Calculated properties

At the optB88-vdW//rev-vdW-DF2 level, the reaction Mo(N(CH3)2)4* → Mo(CH3NCH2)(N(CH3)2)3* + H* on Mo(110) precovered with 11.4 Si per nm² (1.75 nm² cell) (remark: the same calculation in rev-vdW-DF2 missed its lab check on clean surfaces' barriers) shows an apparent activation energy relative to the gas-phase reactant of -1.09 eV.
At the RPBE//rev-vdW-DF2 level, the reaction HCl* → Cl* + H* on Ni/Si-terminated NiSi(010) (axes b < a < c) shows an apparent activation energy relative to the gas-phase reactant of 0.31 eV.
According to rev-vdW-DF2, decomposition of surface-bound SiH₃OC(CH₃)(CHC(CH₃)(O)) to adsorbed acetylacetonate and adsorbed SiH₃ on nickel (111) (acac: acetylacetonate) (remark: this method missed its lab check; the path may rise further; it probably has a faster way to split; only an estimate, as no saddle converged) has an apparent activation energy relative to the gas-phase reactant of -0.62 eV.
According to optB88-vdW//rev-vdW-DF2, the reaction Ni(CO)4* → Ni(CO)3* + CO* on Al/Ni-terminated NiAl(110) precovered with 6.4 CO per nm² (periodic surface cell of 0.94 square nanometres) (remark: the same calculation in rev-vdW-DF2 missed its lab check on clean surfaces' barriers; any barrier to entering the layer is left out) has an apparent activation energy relative to the gas-phase reactant of -0.03 eV.
According to RPBE//rev-vdW-DF2, the reaction Co(tmeda)Cl2* → CoCl2* + tmeda* on Co(0001) (tmeda: tetramethylethylenediamine) (remark: a lower path, on which other bonds change too, may exist; the barrier may be far too high, as the path may not begin at the reactant's lowest pose; it probably has a faster way to split; only an estimate, as no saddle converged) has an apparent activation energy relative to the gas-phase reactant of 1.50 eV.
At the RPBE//rev-vdW-DF2 level, the reaction Ti(N(CH3)2)3(Cp)* → Ti(N(CH3)2)2(Cp)* + N(CH3)2* on Al-terminated Al3Ti(110) shows an apparent activation energy relative to the gas-phase reactant of 1.48 eV.
At the r2SCAN+rVV10//rev-vdW-DF2 level, the reaction Ru(PhEt)(chd)* → Ru(cyclo[CH2CHCHCHCHCH])(PhEt)* + H* on Ru(0001) precovered with 5.0 H per nm² (1.59 nm² cell, PhEt: ethylbenzene, chd: 1,3-cyclohexadiene) (remark: the same calculation in rev-vdW-DF2 missed its lab check on clean surfaces' barriers; the search may have missed a lower arrangement of the layer; any barrier to entering the layer is left out) shows an apparent activation energy relative to the gas-phase reactant of -0.97 eV.
According to rev-vdW-DF2, SiH₃Cl* dissociation into SiH₃* and Cl* on the Si-terminated (112) surface of tetragonal MoSi₂ with 12.1 preadsorbed O atoms per nm² (periodic surface cell of 1.24 square nanometres) (remark: this method missed its lab check on clean surfaces' barriers; the layer has a lower arrangement that the search missed; the surface itself rearranges; may include a further rebuilding of the surface) has an apparent activation energy relative to the gas-phase reactant of 0.69 eV.